{"compound": "Al2 Ga1 In5 N8", "space_group": "Cm", "system": "(001) in-plane biaxial strain of -1.2%", "method": "r2SCAN", "CBM effective mass [m0]": 0.13}
{"compound": "Si", "space_group": "I-43m", "method": "SCC-DFTB (tight binding)", "remark": "doubtful", "CBM effective mass [m0]": 0.64, "lab value": "Si (phase not stated): electron mass 0.19 m_e (lowest value of the anisotropic mass)"}
{"compound": "N2 Pb1 Si1", "space_group": "P3m1", "system": "(0001) in-plane biaxial strain of +1%", "method": "PBE+D3(BJ)", "remark": "doubtful", "CBM effective mass [m0]": 0.60}
{"compound": "GeBi2Te4", "system": "sheet", "method": "PW91", "CBM effective mass [m0]": 0.11}
{"compound": "Al3 Ga2 Sb5", "space_group": "R3m", "method": "LDA", "CBM effective mass [m0]": 0.05}
{"compound": "monoclinic HfO2", "method": "PBEsol", "CBM effective mass [m0]": 1.26}
{"compound": "Ga3AlP4", "space_group": "Cm", "system": "+3% biaxial strain in the (001) plane", "method": "WC", "CBM effective mass [m0]": 0.16}
{"compound": "CdZn4S4Se", "space_group": "R3m", "system": "+1.5% biaxial strain in the (0001) plane", "method": "PBE", "CBM effective mass [m0]": 0.15}
{"compound": "In6 S1 Se3 Te2", "space_group": "Cm", "method": "PBE+D3", "CBM effective mass [m0]": 0.10}
{"compound": "Cd3 Hg1 S3 Se1", "space_group": "Pm", "method": "PBE+D3", "CBM effective mass [m0]": 0.08}
{"compound": "Al2 Ga3 N6 Sc1", "space_group": "Cm", "method": "PBE", "CBM effective mass [m0]": 0.24}
{"compound": "monoclinic Rb2MoO4", "system": "+1.5% axial strain in the [100] direction", "method": "PBEsol", "remark": "doubtful", "CBM effective mass [m0]": 1.88}